First-principles data

Calculations on Fe3Mn2Pt4Ag3 (space group P2/m, No. 10) with PBEsol yield a density of states N(E) averaged over approximately EF ± 0.4 eV of 0.976 states/eV per atom, a spin polarisation of the electronic states near the Fermi level of -16.60 % and a maximum spin magnetic moment on a single atom of 3.554 μ_B.